Simulation summary

GGA-PBEsol run on MgCo [Fd-3m, #227] finished: density of states within about 0.4 eV of the Fermi level = 1.027 states/eV per atom, spin polarisation near the Fermi level = -39.72 %, largest spin moment on one atom = 1.445 μB